* Y3Ni2Ag (P4/mmm): PET-OMat-S (machine-learned potential) isotropic shear modulus μ (Hill approximation) 31.06 GPa, VRH-averaged elastic modulus E 82.05 GPa, elastic tensor component C11 122.3 GPa, elastic tensor component C12 56.61 GPa, elastic tensor component C13 52.77 GPa, elastic tensor component C33 118.0 GPa
* ordered InAl0.5Ga0.5Se3 (P1): MACE-MPA-0 (machine-learned potential) isotropic shear modulus μ (Hill approximation) 15.07 GPa, VRH-averaged elastic modulus E 37.88 GPa, maximum zone-centre vibrational frequency of the computational cell 365.2 cm^-1, Hill-averaged Poisson ratio 0.257, longitudinal sound velocity vl (polycrystalline) 3.147 km s⁻¹, transverse elastic wave velocity in the polycrystal 1.801 km s⁻¹
* ordered Sc0.625In0.375N (R-3m): PET-MAD-S 1.6 (machine-learned potential) isotropic shear modulus μ (Hill approximation) 125.4 GPa, VRH-averaged elastic modulus E 309.2 GPa, elastic tensor component C11 391.9 GPa, elastic tensor component C12 103.6 GPa, elastic tensor component C13 89.67 GPa, elastic tensor component C33 389.3 GPa
* MgZr4Sc (Cmmm): r2SCAN (remark: doubtful: the cell is unstable against strain in DFT) isotropic shear modulus μ (Hill approximation) 28.68 GPa, VRH-averaged elastic modulus E 75.30 GPa, Hill-averaged Poisson ratio 0.313, longitudinal sound velocity vl (polycrystalline) 4.527 km s⁻¹, transverse elastic wave velocity in the polycrystal 2.363 km s⁻¹, Debye temperature from elastic constants 275.2 K
* ZnY2Si2 (Immm): PET-MAD-S 1.6 (machine-learned potential) isotropic shear modulus μ (Hill approximation) 55.76 GPa, VRH-averaged elastic modulus E 133.0 GPa, Hill-averaged Poisson ratio 0.192, longitudinal sound velocity vl (polycrystalline) 5.458 km s⁻¹, transverse elastic wave velocity in the polycrystal 3.368 km s⁻¹, Debye temperature from elastic constants 406.0 K
* InCuAu4 (P3m1): SevenNet-0 (machine-learned potential) isotropic shear modulus μ (Hill approximation) 8.34 GPa, VRH-averaged elastic modulus E 24.33 GPa, elastic tensor component C11 101.8 GPa, elastic tensor component C12 91.95 GPa, elastic tensor component C13 95.95 GPa, elastic tensor component C33 137.8 GPa
* TaBaNO2 (P4mm): SevenNet-l3i5 (machine-learned potential) isotropic shear modulus μ (Hill approximation) 79.80 GPa, VRH-averaged elastic modulus E 197.3 GPa, elastic tensor component C11 312.2 GPa, elastic tensor component C12 106.7 GPa, elastic tensor component C13 85.57 GPa, elastic tensor component C33 109.7 GPa
* Mg2SiSe4 (Fd-3m): PBEsol isotropic shear modulus μ (Hill approximation) 29.02 GPa, VRH-averaged elastic modulus E 75.68 GPa, elastic tensor component C11 94.18 GPa, elastic tensor component C12 49.39 GPa, elastic tensor component C44 34.51 GPa, Hill-averaged Poisson ratio 0.304
* Ga3SbN3As (P3m1): MACE-MPA-0 (machine-learned potential) isotropic shear modulus μ (Hill approximation) 25.66 GPa, VRH-averaged elastic modulus E 68.52 GPa, elastic tensor component C11 181.1 GPa, elastic tensor component C12 78.31 GPa, elastic tensor component C13 20.16 GPa, elastic tensor component C33 88.31 GPa
* Co3Fe3Ti2TaSi3 (Imm2): PET-OMat-S (machine-learned potential) isotropic shear modulus μ (Hill approximation) 96.94 GPa, VRH-averaged elastic modulus E 253.1 GPa, maximum zone-centre vibrational frequency of the computational cell 356.0 cm^-1, enthalpy of mixing ΔH_mix from the F-43m end members TiFeCoSi and TaFeCoSi -2.748 meV/atom, Hill-averaged Poisson ratio 0.305, longitudinal sound velocity vl (polycrystalline) 6.531 km s⁻¹
* TlLi2SbO4 (I-42m): MACE-MPA-0 (machine-learned potential) isotropic shear modulus μ (Hill approximation) 14.03 GPa, VRH-averaged elastic modulus E 38.72 GPa, elastic tensor component C11 91.14 GPa, elastic tensor component C12 50.99 GPa, elastic tensor component C13 39.59 GPa, elastic tensor component C33 59.79 GPa
* Lu3LaS4TeSe (P1): PBEsol isotropic shear modulus μ (Hill approximation) 23.22 GPa, VRH-averaged elastic modulus E 59.97 GPa, maximum zone-centre vibrational frequency of the computational cell 328.9 cm^-1, enthalpy of mixing ΔH_mix from the C2/m end members Lu4S4TeSe and La4S4TeSe 20.29 meV/atom, Hill-averaged Poisson ratio 0.291, longitudinal sound velocity vl (polycrystalline) 3.636 km s⁻¹
* MoZrS4 (Pm): GFN1-xTB (tight binding) (remark: doubtful: it relaxed to a cell whose proportions differ from the given one's by over 8%) isotropic shear modulus μ (Hill approximation) 19.04 GPa, VRH-averaged elastic modulus E 50.78 GPa, Hill-averaged Poisson ratio 0.334
* SnCaSe2 (P4/mmm): PET-MAD-S 1.6 (machine-learned potential) isotropic shear modulus μ (Hill approximation) 29.36 GPa, VRH-averaged elastic modulus E 74.20 GPa, elastic tensor component C11 90.16 GPa, elastic tensor component C12 45.86 GPa, elastic tensor component C13 20.62 GPa, elastic tensor component C33 116.5 GPa
* BiMn3I3 (Pm): r2SCAN (remark: not the ground state; doubtful: it relaxed to a cell whose proportions differ from the given one's by over 8%) isotropic shear modulus μ (Hill approximation) 5.82 GPa, VRH-averaged elastic modulus E 15.33 GPa, largest local magnetic moment (spin contribution) 4.641 μB, Hill-averaged Poisson ratio 0.316, longitudinal sound velocity vl (polycrystalline) 2.170 km s⁻¹, transverse elastic wave velocity in the polycrystal 1.125 km s⁻¹
* ordered CdS0.75Te0.25 (P3m1): PBEsol isotropic shear modulus μ (Hill approximation) 15.50 GPa, VRH-averaged elastic modulus E 42.43 GPa, elastic tensor component C11 76.07 GPa, elastic tensor component C12 46.40 GPa, elastic tensor component C13 38.50 GPa, elastic tensor component C33 87.51 GPa
* WTaCN (P-6m2): SevenNet-0 (machine-learned potential) isotropic shear modulus μ (Hill approximation) 97.54 GPa, VRH-averaged elastic modulus E 266.4 GPa, elastic tensor component C11 486.0 GPa, elastic tensor component C12 277.6 GPa, elastic tensor component C13 203.4 GPa, elastic tensor component C33 633.1 GPa
* NaRbCsP (P63mc): SevenNet-l3i5 (machine-learned potential) isotropic shear modulus μ (Hill approximation) 8.08 GPa, VRH-averaged elastic modulus E 20.46 GPa, maximum zone-centre vibrational frequency of the computational cell 176.0 cm^-1, enthalpy of mixing ΔH_mix from the P63/mmc end members Rb2NaP and Cs2NaP 5.306 meV/atom, Hill-averaged Poisson ratio 0.266, longitudinal sound velocity vl (polycrystalline) 2.879 km s⁻¹
* Y4HfZrP6 (Cmmm): PET-OMat-S (machine-learned potential) isotropic shear modulus μ (Hill approximation) 63.94 GPa, VRH-averaged elastic modulus E 157.8 GPa, maximum zone-centre vibrational frequency of the computational cell 326.8 cm^-1, enthalpy of mixing ΔH_mix from the I4/mmm end members Y2ZrP3 and Y2HfP3 -0.100 meV/atom, Hill-averaged Poisson ratio 0.234, longitudinal sound velocity vl (polycrystalline) 5.870 km s⁻¹
* H5NBr2 (Imm2): vdW-DF3-opt1 isotropic shear modulus μ (Hill approximation) 5.21 GPa, VRH-averaged elastic modulus E 14.03 GPa, Hill-averaged Poisson ratio 0.347
* ordered CuIn0.5Ga0.5TeSe (P1): PET-OMAD-S (machine-learned potential) isotropic shear modulus μ (Hill approximation) 21.86 GPa, VRH-averaged elastic modulus E 58.04 GPa, Hill-averaged Poisson ratio 0.328, longitudinal sound velocity vl (polycrystalline) 3.794 km s⁻¹, transverse elastic wave velocity in the polycrystal 1.921 km s⁻¹, Debye temperature from elastic constants 218.1 K
* Sr2PtSe (P4/mmm): PET-MAD-S 1.6+D3(BJ) (machine-learned potential) isotropic shear modulus μ (Hill approximation) 27.46 GPa, VRH-averaged elastic modulus E 68.79 GPa, elastic tensor component C11 85.58 GPa, elastic tensor component C12 43.42 GPa, elastic tensor component C13 13.61 GPa, elastic tensor component C33 104.8 GPa
* ordered HfGe0.5Si0.5O4 (Cmm2): MACE-MPA-0 (machine-learned potential) isotropic shear modulus μ (Hill approximation) 118.0 GPa, VRH-averaged elastic modulus E 297.8 GPa, Hill-averaged Poisson ratio 0.261, longitudinal sound velocity vl (polycrystalline) 6.915 km s⁻¹, transverse elastic wave velocity in the polycrystal 3.930 km s⁻¹, Debye temperature from elastic constants 592.1 K
* CdAg2GeSe2Te2 (Fmm2): PBEsol isotropic shear modulus μ (Hill approximation) 14.14 GPa, VRH-averaged elastic modulus E 38.81 GPa, Hill-averaged Poisson ratio 0.372, longitudinal sound velocity vl (polycrystalline) 3.416 km s⁻¹, transverse elastic wave velocity in the polycrystal 1.541 km s⁻¹, Debye temperature from elastic constants 169.6 K